Within transition-state theory with Eckart tunneling on ωB97M-V//ωB97X-D3(BJ), the gas-phase reaction Hf(MeCp)2(CH3)2 + cyclo[OSiH2OSiH2OSiH2] → Hf(OSiH2OSiH2OSiH2(cyclo[C(CH3)CHCHCHCH]))(MeCp)(CH3)2 (second reactant: a molecular model of a siloxane ring of three Si; surface modeled: silica) (remark: not checked against measurements; another of the model's groups binds in the highest saddle, which may lie too low) is found to have a log10 of the bimolecular rate constant in cm³/(molecule·s) at 100 °C (high-pressure limit) of -42.3, a log10 of the bimolecular rate constant in cm³/(molecule·s) at 200 °C (high-pressure limit) of -36.7, a log10 of the bimolecular rate constant in cm³/(molecule·s) at 300 °C (high-pressure limit) of -33.1 and a log10 of the bimolecular rate constant in cm³/(molecule·s) at 400 °C (high-pressure limit) of -30.5.

Within LDA on r2SCAN+rVV10 geometries, a wurtzite Al0.67Sc0.33N(0001) film sandwiched between two Pt(111) electrodes under short-circuit boundary conditions (8 cation planes thick, ordered alloy with zigzag chains of the rarer cation, fcc Pt strained to fit the film, abrupt single-domain model, with Ti in place of the metal of the electrode's first plane at its top interface, polarized away from the top interface) (remark: the same calculation in HSE06 missed its lab check; an electrode reconstructed) is found to have a φBn at the interface where P points from the electrode into the film of 0.40 eV, an electron Schottky barrier height with polarization pointing toward the interface of 1.90 eV, a p-type Schottky barrier with polarisation pointing away from the interface of 2.48 eV and an EF − EV at the interface that the polarisation points towards of 0.99 eV.